formula & measured & theory & calculated energy gap [eV] \\
\hline
CsCl-type MgO & MgO (magnesia, Fm-3m): band gap 7.8 eV & PBEsol & 2.48 \\